formula & space group & system & functional & result \\
\hline
Al$_6$C$_3$N$_2$ & R$\bar{3}$m & Si atom occupying a N lattice site, on 1 of 6 sublattice sites & HSE06 & computed gap between filled and empty levels 0.000 eV; largest spin moment on one atom 0.129 μB \\
ordered In$_{0.25}$Ga$_{0.75}$Sb & P$\bar{4}$3m & neutral interstitial Li atom, 32 atoms per supercell & PBE+D3(BJ) & computed gap between filled and empty levels 0.000 eV \\